Simulation summary

formula	space group	case	theory	calculated band gap [eV]
ZrMoSe2Te2	P3m1	-	HSE06	0.00
Zr2TaNbO8F2	P2	+0.75% equibiaxial strain in (001)	HSE06	4.87